Relaxed structures from a DFT study of interstitial H in amorphous In-Sn oxide (In:Sn = 9:1)

They can include metastable forms and reference structures, such as a clean host or a free molecule. Learned potentials proposed many of the starting structures, and made any amorphous part.

A periodic cell (HIn54O93Sn6, charge +1), relaxed in r2SCAN:
154
Lattice="12.6427 0 0 0 12.6427 0 0 0 12.6427" pbc="T T T"
O 6.088 9.503 0.022
O 3.479 7.654 0.206
O 11.814 10.857 0.173
O 1.715 12.637 0.211
O 12.408 5.12 0.253
O 10.705 1.368 0.398
O 5.424 4.138 0.447
In 1.358 7.643 0.454
O 9.846 3.985 0.605
Sn 4.039 9.519 0.64
In 6.702 11.41 0.836
In 8.764 2.001 0.989
In 1.938 2.033 1.071
Sn 10.575 5.856 1.119
O 8.74 8.699 1.073
In 10.659 9.439 1.055
O 2.03 9.624 1.12
O 8.445 12.512 1.103
O 5.913 6.819 1.247
O 11.614 7.633 1.199
O 4.014 1.325 1.324
O 4.526 11.358 1.381
In 7.137 5.003 1.552
In 0.764 11.283 1.597
O 2.72 3.915 1.68
O 0.032 2.91 1.769
In 4.68 3.203 2.174
O 8.843 6.033 2.226
O 7.374 3.011 2.302
O 1.466 6.874 2.316
In 0.921 4.805 2.387
O 7.178 10.634 2.826
In 3.581 0.061 2.943
O 4.234 8.94 2.855
O 0.101 9.55 2.921
O 10.064 10.351 2.871
O 12.101 12.28 2.888
O 9.687 1.461 2.986
O 11.552 5.542 2.964
O 1.818 1.34 3.145
In 11.83 1.627 3.128
In 8.847 12.087 3.149
In 5.163 7.049 3.186
In 8.554 8.863 3.221
O 5.577 4.96 3.307
In 2.167 9.008 3.38
In 12.156 7.582 3.5
O 2.216 11.137 3.608
O 4.439 2.015 3.92
O 7.197 0.586 3.955
O 6.726 8.163 4.019
Sn 8.167 2.329 4.115
O 10.111 7.697 4.074
In 5.617 10.151 4.1
In 9.599 5.766 4.224
O 9.509 3.784 4.447
O 1.476 4.407 4.394
In 11.81 10.868 4.386
In 2.578 2.674 4.673
O 1.375 7.551 4.731
O 4.549 11.905 4.724
O 11.98 2.279 5.094
O 9.839 11.645 5.13
H 9.31 10.766 5.225
O 4.442 6.82 5.269
In 5.641 1.026 5.387
In 5.835 4.856 5.433
O 11.902 9 5.432
O 6.787 2.945 5.508
In 2.487 5.864 5.462
O 8.658 9.504 5.483
O 7.779 5.99 5.57
In 2.508 11.534 5.742
O 9.137 1.643 5.832
O 3.777 4.212 5.922
O 2.302 1.16 6.107
In 7.339 8.068 6.122
O 0.353 11.665 6.116
Sn 10.448 3.151 6.152
O 2.755 9.397 6.179
O 5.742 9.632 6.151
O 10.683 5.256 6.38
In 0.271 1.247 6.663
In 0.945 8.488 6.667
In 10.297 9.019 6.731
O 6.906 0.009 6.883
In 9.078 12.534 6.974
In 4.339 8.173 7.072
O 4.901 1.898 7.229
O 1.284 6.38 7.186
In 8.703 5.486 7.417
O 11.06 0.589 7.533
O 6.306 4.638 7.614
In 5.647 11.135 7.643
O 3.585 11.711 7.628
O 11.888 3.11 7.672
O 9.125 7.614 7.699
In 7.167 2.339 7.75
O 9.066 3.466 7.755
In 12.302 5.212 7.813
O 6.298 7.549 7.831
In 4.326 3.894 7.968
O 12.106 9.414 7.956
O 9.802 10.774 7.97
In 3.152 1.022 8.26
O 4.005 6.278 8.29
In 12.101 11.575 8.303
O 0.998 0.524 8.545
O 2.688 2.996 8.756
O 4.532 9.506 8.756
O 8.713 1.018 8.854
O 1.786 8.509 8.967
O 11.507 6.8 9.136
In 10.611 1.976 9.162
Sn 6.045 6.106 9.196
O 6.803 11.027 9.427
O 8.139 5.684 9.493
In 2.298 6.532 9.469
In 2.812 10.498 9.514
O 6.168 1.885 9.556
O 0.845 4.929 9.601
Sn 12.516 8.842 9.847
In 8.872 10.295 9.756
In 9.508 7.355 9.877
O 0.682 10.756 10
O 5.166 4.563 10.134
O 2.98 12.564 10.208
O 11.502 0.324 10.328
In 7.359 0.405 10.397
O 10.759 3.602 10.537
O 10.619 9.152 10.456
In 5.749 9.413 10.477
O 7.899 8.606 10.566
In 2.351 3.583 10.718
In 0.946 0.336 10.764
O 5.582 7.273 10.805
In 12.077 5.718 10.917
O 0.581 7.554 11.213
O 8.765 11.692 11.221
In 5.722 2.9 11.344
In 8.875 4.404 11.256
O 2.778 5.543 11.294
O 3.898 10.285 11.375
O 3.745 2.255 11.533
O 0.908 2.364 11.673
O 7.853 2.538 11.73
O 10.151 6.253 11.66
O 6.011 0.088 11.975
In 3.931 0.119 12.121
In 10.502 12.269 12.079
O 7.53 5.651 12.215
In 4.609 5.967 12.242
In 11.701 3.063 12.488
In 7.369 7.728 12.526

A periodic cell (HIn54O93Sn6, charge +1), relaxed in HSE06:
154
Lattice="12.6427 0 0 0 12.6427 0 0 0 12.6427" pbc="T T T"
O 6.08 9.502 0.025
O 12.391 5.091 0.249
O 3.492 7.658 0.233
O 11.767 10.85 0.198
O 1.686 12.635 0.218
O 10.667 1.369 0.384
O 5.41 4.153 0.447
In 1.388 7.656 0.446
O 9.856 3.979 0.595
Sn 4.041 9.529 0.633
In 6.679 11.408 0.844
In 8.749 2.004 0.991
In 1.894 2.002 1.106
Sn 10.572 5.834 1.118
O 8.716 8.713 1.103
In 10.633 9.427 1.082
O 2.034 9.632 1.125
O 8.386 12.533 1.122
O 11.562 7.621 1.21
O 3.983 1.327 1.323
O 5.919 6.818 1.252
O 4.514 11.362 1.371
In 7.126 4.996 1.546
O 2.677 3.895 1.633
In 0.733 11.274 1.579
O 0.005 2.877 1.784
In 4.621 3.225 2.152
O 8.844 5.995 2.215
O 7.42 3.032 2.32
O 1.424 6.859 2.283
In 0.905 4.789 2.372
O 7.157 10.645 2.842
In 3.577 0.062 2.949
O 4.23 8.94 2.859
O 0.094 9.555 2.909
O 10.047 10.376 2.874
O 12.144 12.288 2.92
O 9.686 1.45 2.996
O 11.552 5.526 2.953
In 8.815 12.095 3.149
O 1.846 1.342 3.168
In 11.802 1.623 3.161
In 5.175 7.059 3.189
In 8.553 8.881 3.245
O 5.554 4.968 3.307
In 2.161 9.026 3.359
In 12.156 7.572 3.457
O 2.24 11.124 3.645
O 4.45 2.041 3.908
O 7.211 0.608 3.976
O 10.119 7.682 4.022
O 6.722 8.175 4.02
Sn 8.186 2.336 4.127
In 5.602 10.154 4.103
In 9.587 5.766 4.202
O 1.531 4.41 4.355
In 11.796 10.859 4.38
O 9.512 3.794 4.474
In 2.599 2.673 4.688
O 1.38 7.572 4.694
O 4.559 11.926 4.712
O 11.97 2.283 5.116
O 9.823 11.635 5.136
H 9.308 10.762 5.228
O 4.424 6.833 5.259
In 5.65 1.038 5.383
In 5.832 4.845 5.422
In 2.488 5.874 5.444
O 11.874 9.009 5.429
O 6.8 2.946 5.511
O 8.666 9.467 5.48
O 7.781 5.998 5.566
O 9.163 1.642 5.841
In 2.514 11.527 5.758
O 3.778 4.225 5.93
O 2.286 1.175 6.116
In 7.326 8.065 6.113
O 5.732 9.643 6.147
O 0.364 11.662 6.118
Sn 10.442 3.164 6.174
O 2.73 9.396 6.247
O 10.692 5.248 6.411
In 0.922 8.469 6.63
In 0.263 1.249 6.67
In 10.289 9.022 6.748
O 6.914 0.014 6.89
In 9.094 12.536 6.985
O 1.257 6.376 7.141
In 4.335 8.183 7.075
O 4.903 1.898 7.225
In 8.703 5.498 7.409
O 11.086 0.549 7.562
O 6.288 4.66 7.592
In 5.654 11.139 7.642
O 3.603 11.729 7.625
In 7.185 2.334 7.742
O 11.869 3.103 7.69
O 9.036 3.482 7.729
O 9.14 7.606 7.711
In 12.3 5.213 7.832
O 6.295 7.558 7.818
O 12.122 9.393 7.944
In 4.339 3.886 7.958
O 9.781 10.757 7.965
In 3.15 1.026 8.252
O 4.005 6.298 8.28
In 12.165 11.546 8.258
O 1.016 0.526 8.541
O 2.726 2.994 8.789
O 4.536 9.522 8.754
O 8.735 1.022 8.853
O 1.782 8.474 9.02
In 10.631 1.95 9.178
Sn 6.048 6.113 9.174
O 11.52 6.794 9.152
O 6.81 11.012 9.421
O 8.131 5.693 9.482
In 2.319 6.514 9.461
In 2.816 10.478 9.53
O 6.218 1.895 9.551
O 0.855 4.947 9.607
Sn 12.519 8.821 9.835
In 8.879 10.287 9.76
In 9.508 7.346 9.88
O 0.683 10.74 9.966
O 5.184 4.571 10.102
O 2.979 12.546 10.225
In 7.352 0.381 10.375
O 11.544 0.361 10.363
O 10.623 9.14 10.415
O 10.746 3.574 10.543
In 5.751 9.406 10.476
O 7.911 8.609 10.587
In 2.381 3.582 10.744
In 0.966 0.35 10.755
O 5.586 7.27 10.784
In 12.091 5.73 10.933
O 8.796 11.716 11.191
In 5.752 2.939 11.315
In 8.885 4.412 11.268
O 2.811 5.544 11.28
O 0.532 7.577 11.261
O 3.895 10.228 11.363
O 3.804 2.259 11.5
O 0.933 2.372 11.687
O 10.157 6.239 11.651
O 7.834 2.581 11.756
O 6.006 0.033 11.942
In 3.944 0.169 12.117
In 10.521 12.279 12.058
O 7.542 5.665 12.224
In 4.627 5.992 12.237
In 11.695 3.045 12.483
In 7.376 7.734 12.543

A periodic cell (HIn54O93Sn6, charge -1), relaxed in r2SCAN:
154
Lattice="12.6427 0 0 0 12.6427 0 0 0 12.6427" pbc="T T T"
O 6.087 9.536 0.067
O 11.78 10.805 0.084
O 3.515 7.667 0.186
O 1.701 12.63 0.187
O 10.691 1.339 0.303
O 12.402 5.117 0.252
In 1.408 7.613 0.423
O 5.418 4.127 0.471
O 9.856 3.98 0.596
Sn 4.054 9.532 0.668
In 6.709 11.457 0.879
In 8.782 1.97 0.981
In 10.577 9.413 0.957
In 1.904 2.016 1.092
Sn 10.57 5.85 1.129
O 8.698 8.634 1.117
O 2.042 9.615 1.107
O 8.511 12.465 1.107
O 5.91 6.809 1.246
O 11.575 7.639 1.225
O 3.958 1.324 1.338
O 4.525 11.379 1.404
In 0.716 11.23 1.493
In 7.136 4.995 1.561
O 2.7 3.908 1.679
O 0.009 2.898 1.771
In 4.66 3.198 2.182
O 7.374 2.999 2.283
O 8.851 5.983 2.253
O 1.471 6.869 2.289
In 0.91 4.804 2.396
O 10.103 10.323 2.792
O 7.187 10.664 2.843
O 12.159 12.289 2.79
O 4.237 8.938 2.851
O 0.138 9.569 2.903
In 3.552 0.054 2.968
O 9.696 1.51 2.955
O 11.563 5.551 2.971
O 1.81 1.363 3.186
In 11.829 1.605 3.151
In 5.189 7.055 3.195
In 8.923 12.067 3.215
O 5.58 4.961 3.318
In 8.579 8.918 3.287
In 2.168 9.015 3.383
In 12.136 7.623 3.475
O 2.245 11.122 3.672
O 7.233 0.596 3.948
O 4.454 2.003 3.918
O 6.73 8.172 4.035
Sn 8.171 2.352 4.102
O 10.114 7.698 4.109
In 5.638 10.15 4.113
In 9.602 5.773 4.255
O 1.501 4.407 4.396
In 11.825 10.92 4.353
O 9.525 3.787 4.46
In 2.613 2.682 4.698
O 1.376 7.535 4.71
O 4.574 11.911 4.72
O 10.1 11.919 4.979
O 11.988 2.3 5.093
O 4.437 6.808 5.266
In 5.676 1.004 5.385
O 11.928 9.039 5.381
O 8.63 9.58 5.442
O 6.768 2.968 5.481
In 5.853 4.89 5.458
In 2.498 5.861 5.474
O 7.785 6.01 5.592
In 2.551 11.505 5.785
O 9.043 1.728 5.908
O 3.793 4.204 5.948
O 2.338 1.168 6.124
O 5.688 9.618 6.147
O 0.408 11.676 6.146
Sn 10.468 3.155 6.173
In 7.384 8.146 6.183
O 2.754 9.364 6.213
O 10.7 5.264 6.358
In 0.928 8.479 6.636
In 10.284 9.139 6.636
In 0.305 1.264 6.655
In 9.174 12.464 6.771
O 6.975 12.624 6.855
In 4.343 8.155 7.085
O 4.933 1.844 7.226
O 1.298 6.391 7.19
In 8.739 5.524 7.427
O 11.084 0.694 7.489
O 6.319 4.625 7.644
O 3.648 11.679 7.645
In 7.281 2.269 7.707
O 11.937 3.157 7.664
O 9.203 7.631 7.653
In 5.763 11.083 7.689
O 9.127 3.508 7.811
In 12.305 5.237 7.819
O 6.293 7.486 7.795
O 12.144 9.357 7.925
O 10.037 10.887 7.925
In 4.396 3.825 7.979
H 7.7 9.87 7.985
In 3.186 0.993 8.263
O 4.012 6.257 8.312
In 12.101 11.599 8.265
O 1.029 0.542 8.543
O 8.726 0.982 8.83
O 2.742 2.982 8.779
O 4.548 9.45 8.786
O 1.805 8.509 9.043
In 10.593 1.987 9.14
O 11.487 6.768 9.146
Sn 6.048 6.106 9.208
O 6.22 1.986 9.537
O 8.148 5.735 9.496
In 2.309 6.532 9.477
In 8.687 10.341 9.505
In 2.841 10.492 9.509
O 0.861 4.939 9.615
O 6.506 11.255 9.657
Sn 12.505 8.872 9.839
In 9.501 7.431 9.861
O 0.694 10.779 9.965
O 5.174 4.609 10.223
O 3.001 12.567 10.212
O 11.521 0.343 10.288
In 7.355 0.468 10.429
O 10.59 9.208 10.379
O 10.769 3.618 10.53
In 5.731 9.449 10.53
O 7.878 8.654 10.595
In 0.956 0.346 10.739
In 2.363 3.594 10.728
O 5.595 7.291 10.818
In 12.059 5.723 10.919
O 8.759 11.65 11.092
In 8.887 4.428 11.248
O 0.511 7.582 11.243
O 2.755 5.563 11.334
In 5.742 2.897 11.37
O 3.883 10.323 11.416
O 3.76 2.264 11.532
O 0.918 2.371 11.676
O 7.883 2.549 11.728
O 10.133 6.282 11.671
In 10.471 12.23 11.981
In 3.947 0.127 12.127
O 6.042 0.266 12.102
O 7.518 5.636 12.22
In 4.629 5.954 12.225
In 11.697 3.053 12.478
In 7.351 7.727 12.51

A periodic cell (HIn54O93Sn6, charge -1), relaxed in HSE06:
154
Lattice="12.6427 0 0 0 12.6427 0 0 0 12.6427" pbc="T T T"
O 6.089 9.549 0.064
O 11.711 10.793 0.091
O 12.375 5.082 0.245
O 3.583 7.686 0.168
O 1.659 12.618 0.178
O 10.662 1.337 0.316
In 1.518 7.575 0.352
O 5.415 4.122 0.488
O 9.856 3.966 0.589
Sn 4.074 9.553 0.66
In 6.692 11.458 0.895
In 8.765 1.974 0.994
In 10.537 9.403 0.985
In 1.861 1.972 1.123
Sn 10.555 5.818 1.132
O 2.058 9.61 1.09
O 8.46 12.486 1.136
O 8.652 8.665 1.152
O 3.921 1.304 1.33
O 5.919 6.804 1.253
O 11.47 7.617 1.257
In 0.67 11.204 1.441
O 4.531 11.376 1.424
O 2.658 3.874 1.638
In 7.122 4.987 1.568
O 12.63 2.862 1.783
In 4.603 3.201 2.158
O 1.433 6.854 2.213
O 7.41 3.016 2.308
O 8.846 5.944 2.253
In 0.893 4.788 2.369
O 4.238 8.929 2.847
O 10.08 10.347 2.799
O 12.211 12.293 2.804
O 0.121 9.575 2.862
O 7.168 10.677 2.873
In 3.547 0.042 2.979
O 9.685 1.506 2.97
O 11.566 5.53 2.96
O 1.839 1.348 3.203
In 11.79 1.591 3.164
In 5.207 7.064 3.199
In 8.885 12.078 3.229
O 5.563 4.972 3.327
In 8.574 8.934 3.316
In 2.153 9.021 3.305
In 12.124 7.614 3.405
O 2.285 11.082 3.721
O 4.461 2.024 3.903
O 7.234 0.623 3.975
Sn 8.178 2.363 4.12
O 10.116 7.684 4.069
O 6.724 8.186 4.052
In 5.617 10.15 4.123
In 9.596 5.774 4.243
O 1.55 4.414 4.348
In 11.789 10.913 4.323
O 9.516 3.8 4.486
O 1.383 7.556 4.639
In 2.623 2.679 4.695
O 4.584 11.928 4.722
O 10.081 11.919 4.976
O 11.972 2.298 5.097
O 4.423 6.82 5.267
In 5.676 1.017 5.387
In 2.501 5.875 5.439
O 11.897 9.058 5.357
O 6.777 2.971 5.507
In 5.856 4.89 5.453
O 8.645 9.541 5.458
O 7.784 6.011 5.606
In 2.55 11.478 5.805
O 9.065 1.736 5.917
O 3.791 4.216 5.93
O 2.314 1.195 6.128
O 0.416 11.673 6.147
Sn 10.47 3.174 6.181
In 7.377 8.144 6.192
O 5.687 9.636 6.16
O 2.729 9.349 6.318
O 10.715 5.266 6.367
In 0.295 1.265 6.647
In 0.899 8.457 6.553
In 10.291 9.133 6.659
In 9.2 12.476 6.784
O 6.985 12.635 6.864
O 1.28 6.396 7.135
In 4.344 8.165 7.104
O 4.905 1.827 7.22
In 8.766 5.541 7.424
O 11.109 0.683 7.509
O 6.271 4.634 7.65
O 3.642 11.695 7.643
In 7.315 2.268 7.701
O 11.928 3.168 7.666
O 9.219 7.623 7.662
In 5.747 11.108 7.686
O 9.114 3.53 7.787
In 12.313 5.244 7.83
O 6.286 7.491 7.79
In 4.384 3.802 7.928
O 12.186 9.297 7.907
O 10.089 10.888 7.908
H 7.775 9.845 8.014
In 12.148 11.568 8.211
In 3.16 0.999 8.256
O 4.015 6.263 8.318
O 1.03 0.557 8.536
O 8.748 0.994 8.825
O 2.783 2.991 8.826
O 4.551 9.472 8.794
In 10.614 1.978 9.145
Sn 6.049 6.106 9.195
O 11.484 6.738 9.157
O 1.827 8.48 9.188
O 6.27 2.008 9.524
O 8.139 5.736 9.483
In 2.34 6.509 9.483
In 8.736 10.326 9.512
In 2.843 10.478 9.534
O 0.878 4.964 9.625
O 6.52 11.247 9.629
Sn 12.516 8.855 9.832
In 9.499 7.416 9.87
O 0.68 10.776 9.918
O 2.986 12.562 10.217
O 11.545 0.396 10.328
O 5.205 4.661 10.291
O 10.596 9.195 10.315
In 7.345 0.449 10.4
O 10.754 3.595 10.537
In 5.754 9.458 10.525
O 7.907 8.66 10.631
In 0.961 0.366 10.723
In 2.394 3.603 10.772
O 5.616 7.313 10.79
In 12.057 5.726 10.931
O 8.783 11.675 11.057
In 8.887 4.431 11.263
O 0.401 7.612 11.32
In 5.771 2.921 11.354
O 2.764 5.583 11.364
O 3.9 10.332 11.418
O 3.813 2.268 11.507
O 0.94 2.381 11.688
O 10.125 6.26 11.665
O 7.868 2.573 11.753
In 10.476 12.253 11.963
In 3.954 0.159 12.111
O 6.04 0.222 12.074
O 7.521 5.644 12.236
In 4.686 5.958 12.193
In 11.689 3.03 12.473
In 7.356 7.733 12.527

A periodic cell (HIn54O93Sn6, charge +1), relaxed in r2SCAN:
154
Lattice="12.6427 0 0 0 12.6427 0 0 0 12.6427" pbc="T T T"
O 6.085 9.59 0.022
O 11.566 10.716 0.099
O 3.687 7.709 0.245
In 1.656 7.408 0.261
O 1.56 12.629 0.271
O 10.652 1.451 0.449
O 12.304 5.195 0.358
O 5.366 4.177 0.554
O 9.752 4.073 0.696
O 8.713 8.807 0.728
Sn 4.068 9.62 0.691
In 6.771 11.471 0.805
In 8.733 2.056 1.093
O 2.045 9.583 1.082
In 1.75 2.023 1.237
O 8.527 12.543 1.192
Sn 10.508 5.844 1.304
O 6.006 6.903 1.339
O 3.799 1.353 1.4
In 0.531 11.086 1.375
O 11.163 7.698 1.547
O 4.501 11.447 1.45
O 2.579 3.945 1.72
In 7.086 5.047 1.667
O 12.553 3.003 1.912
In 4.516 3.257 2.226
O 1.407 6.927 2.215
O 7.368 3.067 2.395
O 8.759 6.191 2.398
In 0.864 4.892 2.556
O 7.188 10.633 2.734
O 12.104 12.295 2.715
In 8.507 8.567 2.795
O 4.231 8.993 2.89
O 0.115 9.621 2.936
In 3.409 0.034 3.024
O 9.895 10.146 2.975
O 9.649 1.52 3.062
In 11.773 1.599 3.22
O 11.487 5.647 3.169
O 1.708 1.379 3.325
In 5.186 7.122 3.258
In 2.11 8.939 3.26
In 8.897 12.04 3.254
O 5.502 5.005 3.367
In 11.922 7.803 3.559
H 10.032 10.058 3.931
O 2.123 11.075 3.865
O 7.212 0.565 4.015
O 4.384 2.041 3.954
O 6.808 8.252 4.028
In 5.68 10.237 4.073
Sn 8.133 2.34 4.197
In 9.585 5.82 4.433
O 9.862 7.834 4.406
In 12.226 11.11 4.444
O 1.515 4.445 4.512
O 9.436 3.814 4.588
O 1.374 7.527 4.72
O 4.523 11.932 4.744
In 2.585 2.699 4.838
O 10.284 11.882 4.919
O 11.926 2.3 5.172
O 4.446 6.851 5.315
In 5.611 1.03 5.394
O 11.924 9.14 5.374
In 5.788 4.908 5.508
O 6.728 2.954 5.59
In 2.537 5.877 5.589
O 7.71 6.048 5.625
In 2.587 11.477 5.905
O 9.019 1.638 5.996
O 8.529 9.991 5.996
O 3.81 4.199 6.109
In 7.439 8.23 6.116
O 5.676 9.709 6.128
O 2.244 1.202 6.242
Sn 10.416 3.136 6.258
O 0.453 11.689 6.323
O 10.654 5.256 6.464
O 2.71 9.378 6.487
In 0.892 8.458 6.591
In 9.159 12.221 6.65
In 10.3 9.131 6.657
In 0.222 1.283 6.755
O 6.992 0.004 6.878
In 4.397 8.241 7.113
O 4.828 1.67 7.267
O 1.278 6.403 7.295
In 8.592 5.475 7.458
O 11.006 0.619 7.558
O 9.207 7.604 7.619
In 7.43 2.091 7.683
O 6.297 4.766 7.681
In 5.646 11.205 7.653
O 11.872 3.136 7.774
O 6.375 7.652 7.83
O 3.561 11.741 7.766
O 9.087 3.487 7.864
In 12.255 5.229 7.908
O 12.16 9.297 7.961
In 4.615 3.592 8.117
O 10.003 10.834 8.11
O 4.057 6.446 8.332
In 3.015 1.048 8.367
In 12.065 11.601 8.375
O 0.892 0.656 8.696
O 4.549 9.573 8.814
O 2.797 3.095 8.89
O 8.736 0.958 9.009
Sn 5.998 6.218 9.185
O 11.509 6.836 9.23
In 10.593 1.945 9.255
In 2.33 6.428 9.396
O 6.222 2.171 9.48
O 8.112 5.757 9.541
O 1.837 8.436 9.465
O 6.745 11.197 9.463
In 2.8 10.519 9.598
O 0.795 4.971 9.739
In 9.449 7.438 9.75
In 8.809 10.49 9.739
Sn 12.538 8.83 9.877
O 0.638 10.778 9.984
O 5.124 4.743 10.304
O 2.889 12.619 10.313
O 7.892 8.729 10.446
O 11.401 0.346 10.494
In 7.305 0.555 10.469
O 10.585 9.195 10.471
In 5.749 9.553 10.507
O 10.727 3.701 10.629
O 5.65 7.376 10.845
In 0.843 0.372 10.872
In 2.34 3.646 10.856
In 11.964 5.783 11.021
In 8.836 4.475 11.296
In 5.742 3 11.406
O 3.899 10.404 11.439
O 8.601 11.702 11.354
O 2.652 5.713 11.463
O 3.797 2.327 11.555
O 0.054 7.828 11.65
O 0.888 2.434 11.8
O 7.832 2.576 11.799
O 10.058 6.477 11.759
O 5.976 0.241 12.056
In 3.872 0.199 12.201
In 4.687 5.979 12.225
O 7.439 5.615 12.274
In 10.323 12.283 12.281
In 7.287 7.725 12.383
In 11.66 3.129 12.575
In 10.66 8.86 12.605

A periodic cell (HIn54O93Sn6, charge +1), relaxed in HSE06:
154
Lattice="12.6427 0 0 0 12.6427 0 0 0 12.6427" pbc="T T T"
O 6.075 9.602 0.008
O 11.531 10.715 0.181
O 12.299 5.165 0.343
In 1.647 7.453 0.294
O 3.671 7.695 0.268
O 1.519 12.632 0.288
O 10.626 1.457 0.453
O 5.363 4.196 0.543
O 9.768 4.068 0.681
O 8.724 8.814 0.749
Sn 4.055 9.618 0.658
In 6.739 11.488 0.797
In 8.72 2.063 1.093
O 2.036 9.582 1.097
O 8.511 12.549 1.182
In 1.737 1.996 1.256
Sn 10.524 5.819 1.293
O 6.007 6.904 1.319
O 3.807 1.371 1.391
In 0.526 11.105 1.428
O 4.446 11.466 1.355
In 7.079 5.053 1.648
O 11.103 7.695 1.562
O 2.558 3.928 1.688
O 12.546 2.955 1.922
In 4.491 3.286 2.205
O 1.32 6.92 2.21
O 7.402 3.103 2.403
O 8.775 6.153 2.389
In 0.862 4.861 2.534
O 7.094 10.769 2.732
In 8.628 8.439 2.789
O 12.086 12.287 2.772
O 4.248 8.997 2.875
In 3.448 0.042 3.006
O 0.106 9.625 2.971
O 9.616 1.535 3.059
O 11.507 5.601 3.127
In 11.719 1.587 3.242
In 5.228 7.149 3.244
O 1.757 1.362 3.32
In 2.129 8.99 3.277
O 9.75 10.139 3.317
In 8.814 12.075 3.26
O 5.506 5.036 3.359
In 11.989 7.753 3.537
O 2.227 11.07 3.808
O 4.399 2.092 3.944
O 7.197 0.631 4.043
O 6.863 8.274 3.974
In 5.668 10.246 4.069
Sn 8.133 2.371 4.212
H 9.517 10.051 4.272
In 9.623 5.772 4.425
O 9.959 7.734 4.366
In 11.967 11.026 4.442
O 1.562 4.446 4.475
O 9.46 3.799 4.609
O 1.415 7.546 4.698
O 4.539 11.967 4.743
In 2.589 2.687 4.824
O 10.202 12.043 4.948
O 11.904 2.296 5.187
O 4.461 6.866 5.3
In 5.606 1.061 5.397
O 11.915 9.082 5.408
In 5.79 4.927 5.496
O 6.729 2.984 5.601
In 2.551 5.883 5.562
O 7.732 6.055 5.622
O 8.637 9.888 5.896
In 2.544 11.485 5.86
O 9.008 1.685 6.041
O 3.815 4.219 6.098
In 7.444 8.224 6.079
O 5.713 9.719 6.112
O 2.211 1.207 6.229
Sn 10.42 3.151 6.292
O 0.404 11.666 6.253
O 10.685 5.248 6.476
O 2.714 9.386 6.468
In 0.913 8.453 6.576
In 0.2 1.246 6.731
In 10.331 9.072 6.732
In 9.173 12.282 6.719
O 6.999 0.008 6.897
In 4.413 8.257 7.095
O 4.794 1.665 7.252
O 1.28 6.398 7.26
In 8.595 5.503 7.46
O 11.028 0.585 7.601
In 5.631 11.222 7.641
In 7.461 2.13 7.686
O 6.268 4.778 7.674
O 9.227 7.584 7.672
O 3.536 11.739 7.734
O 11.864 3.123 7.792
O 6.388 7.646 7.796
O 9.082 3.537 7.863
In 12.272 5.226 7.91
O 12.183 9.29 7.969
In 4.606 3.584 8.069
O 9.988 10.813 8.107
In 2.997 1.036 8.346
O 4.064 6.49 8.338
In 12.103 11.556 8.333
O 0.901 0.614 8.674
O 4.562 9.596 8.779
O 2.83 3.073 8.906
O 8.762 0.991 8.999
Sn 5.999 6.227 9.168
O 11.534 6.838 9.245
In 10.632 1.928 9.284
In 2.343 6.427 9.393
O 6.76 11.174 9.443
O 6.254 2.164 9.459
O 8.103 5.761 9.541
O 1.832 8.421 9.457
In 2.8 10.506 9.581
O 0.811 4.978 9.72
In 8.817 10.469 9.75
In 9.458 7.412 9.789
Sn 12.547 8.806 9.879
O 0.637 10.757 9.968
O 5.155 4.768 10.305
O 2.892 12.6 10.33
In 7.312 0.542 10.432
O 11.436 0.383 10.547
O 7.915 8.724 10.47
O 10.606 9.181 10.482
In 5.746 9.545 10.486
O 10.733 3.687 10.639
O 5.661 7.385 10.83
In 0.86 0.364 10.872
In 2.367 3.636 10.861
In 11.991 5.769 11.02
In 8.85 4.477 11.306
O 8.648 11.74 11.306
In 5.767 3.031 11.371
O 2.678 5.693 11.43
O 3.884 10.303 11.389
O 3.844 2.333 11.533
O 10.092 6.466 11.748
O 0.072 7.82 11.656
O 0.912 2.436 11.798
O 7.821 2.606 11.806
O 5.985 0.207 12.006
In 3.894 0.245 12.194
In 4.687 5.993 12.202
O 7.485 5.645 12.286
In 10.333 12.29 12.293
In 7.279 7.748 12.399
In 11.669 3.102 12.574
In 10.666 8.853 12.6
